{"compound": "In0.875Ga0.125As0.875P0.125/In0.8125Al0.1875As0.875P0.125 heterojunction, (001) orientation, at the in-plane lattice constant of InAs", "method": "HSE06 + spin-orbit coupling", "electron barrier from the first layer into the second [eV]": 0.241, "hole barrier from the first layer into the second [eV]": 0.098, "calculated first layer's gap [eV]": 0.333, "calculated second layer's gap [eV]": 0.673}
{"compound": "In0.75Al0.25P/InP heterojunction, (001) orientation, at the in-plane lattice constant of InP", "method": "HSE06 + spin-orbit coupling", "electron barrier from the first layer into the second [eV]": -0.330, "hole barrier from the first layer into the second [eV]": -0.044, "calculated first layer's gap [eV]": 1.759, "calculated second layer's gap [eV]": 1.384}
{"compound": "Al0.125Ga0.875As0.125Sb0.875/Al0.625Ga0.375As0.6875Sb0.3125 heterojunction, (110) orientation, at the in-plane lattice constant of InP", "method": "HSE06 + spin-orbit coupling", "electron barrier from the first layer into the second [eV]": 0.110, "hole barrier from the first layer into the second [eV]": 0.689, "calculated first layer's gap [eV]": 0.650, "calculated second layer's gap [eV]": 1.449}
{"compound": "Al0.1875Ga0.8125P/Zn0.875Mg0.125S on Al0.1875Ga0.8125P(110)", "method": "HSE06 + spin-orbit coupling", "remark": "this method failed a lab check: barrier for electrons", "electron barrier from the first layer into the second [eV]": -0.006}
{"compound": "Al0.0625Ga0.9375As/In0.25Ga0.75P heterojunction, (001) orientation, at the in-plane lattice constant of GaAs", "method": "HSE06 + spin-orbit coupling", "electron barrier from the first layer into the second [eV]": 0.207, "hole barrier from the first layer into the second [eV]": 0.338, "calculated first layer's gap [eV]": 1.373, "calculated second layer's gap [eV]": 1.919}
{"compound": "CdS0.375Se0.5625Te0.0625/GaSb on GaSb(110)", "method": "HSE06 + spin-orbit coupling", "remark": "this method failed a lab check: barrier for electrons", "electron barrier from the first layer into the second [eV]": 0.674}
{"compound": "In0.1875Ga0.8125P/AlAs heterojunction, (110) orientation, at the in-plane lattice constant of GaAs0.5P0.5", "method": "HSE06 + spin-orbit coupling", "electron barrier from the first layer into the second [eV]": -0.465, "hole barrier from the first layer into the second [eV]": -0.040, "calculated first layer's gap [eV]": 2.200, "calculated second layer's gap [eV]": 1.695}
{"compound": "Si0.15625Ge0.84375/Si0.5Ge0.5 heterojunction, (001) orientation, at the in-plane lattice constant of Si0.5Ge0.5", "method": "HSE06 + spin-orbit coupling", "electron barrier from the first layer into the second [eV]": -0.188, "hole barrier from the first layer into the second [eV]": 0.361, "calculated first layer's gap [eV]": 0.794, "calculated second layer's gap [eV]": 0.968}
{"compound": "AlAs0.75P0.25/AlAs heterojunction, (001) orientation, at the in-plane lattice constant of GaAs0.9375P0.0625", "method": "HSE06 + spin-orbit coupling", "electron barrier from the first layer into the second [eV]": 0.097, "hole barrier from the first layer into the second [eV]": -0.107, "calculated first layer's gap [eV]": 1.962, "calculated second layer's gap [eV]": 1.952}
{"compound": "β-Ga2O3/β-Al0.75In0.25GaO3 on β-Al0.5In0.25Ga1.25O3(001)", "method": "a dielectric-dependent hybrid + spin-orbit coupling", "electron barrier from the first layer into the second [eV]": 0.438, "calculated first layer's gap [eV]": 4.972, "calculated second layer's gap [eV]": 5.437}
{"compound": "Al0.0625Ga0.9375As0.8125P0.1875/GaAs on GaAs(001)", "method": "HSE06 + spin-orbit coupling", "electron barrier from the first layer into the second [eV]": -0.129, "hole barrier from the first layer into the second [eV]": -0.092, "calculated first layer's gap [eV]": 1.525, "calculated second layer's gap [eV]": 1.304}
{"compound": "K0.5Na0.5TaO3/LaScO3 on K0.5Na0.5TaO3(001)", "method": "a dielectric-dependent hybrid + spin-orbit coupling", "remark": "this method failed a lab check: barrier for electrons", "electron barrier from the first layer into the second [eV]": 2.481}
{"compound": "In0.0625Al0.9375N/Al0.3125Ga0.6875N heterojunction, (10−10) orientation, at the in-plane lattice constant of AlN", "method": "HSE06 + spin-orbit coupling", "electron barrier from the first layer into the second [eV]": -0.480, "calculated first layer's gap [eV]": 5.039, "calculated second layer's gap [eV]": 4.087}
{"compound": "In0.5625Al0.4375As0.6875P0.3125/In0.9375Ga0.0625P heterojunction, (001) orientation, at the in-plane lattice constant of InP", "method": "HSE06 + spin-orbit coupling", "electron barrier from the first layer into the second [eV]": -0.265, "hole barrier from the first layer into the second [eV]": 0.121, "calculated first layer's gap [eV]": 1.509, "calculated second layer's gap [eV]": 1.365}
{"compound": "Al0.4375Ga0.5625As/In0.25Al0.5625Ga0.1875As heterojunction, (001) orientation, at the in-plane lattice constant of GaAs", "method": "HSE06 + spin-orbit coupling", "electron barrier from the first layer into the second [eV]": -0.111, "hole barrier from the first layer into the second [eV]": -0.026, "calculated first layer's gap [eV]": 1.916, "calculated second layer's gap [eV]": 1.779}
{"compound": "ZnS0.6875Te0.3125/Hg0.375Zn0.625S heterojunction, (110) orientation, at the in-plane lattice constant of GaAs", "method": "HSE06 + spin-orbit coupling", "electron barrier from the first layer into the second [eV]": -0.826, "hole barrier from the first layer into the second [eV]": 0.669, "calculated first layer's gap [eV]": 1.954, "calculated second layer's gap [eV]": 1.797}